Simulation summary

crystal  space group  functional  CIE 1976 lightness  a*  CIE 1976 b* coordinate  C* value in CIELAB color space
YScHf$_{2}$As$_{4}$  P2/m, #10  r²SCAN  66  -1  -5  5
Sr$_{2}$Ca  I4/mmm, #139  r²SCAN  89  -4  11  12
NiSi$_{3}$P$_{2}$  P1, #1  r²SCAN  75  0.00  -1  1
FeSi2  C2/m  r²SCAN  75  0.00  -1  1
Ca$_{3}$Ni$_{7}$Ga$_{2}$  R-3m, #166  r²SCAN  81  0.00  10  10
Cu$_{5}$Ga$_{3}$  Cmcm, #63  r²SCAN  87  -1  3  3
PtSnS3  Pnma  r2SCAN+rVV10  71  -2  0.00  2
SrMnAl$_{3}$  Pm-3m, #221  r²SCAN  75  -5  5  7
Sr$_{2}$Pd$_{3}$Ag  R-3m, #166  r²SCAN  79  -4  6  7
Mo$_{2}$Zn$_{9}$Al$_{3}$  P-3m1, #164  r²SCAN  71  0.00  -8  8
Ru$_{2}$AlSi  Fm-3m, #225  r²SCAN  61  -8  -12  14
Ta$_{5}$MoMn$_{4}$  P4/mmm, #123  r²SCAN  81  0.00  0.00  0.00